Within r²SCAN+rVV10, AgZn2GaO4 in Aem2 (remark: doubtful: it includes the strain energy of another functional's geometry) is found to have an E_form of -1.47 eV per atom.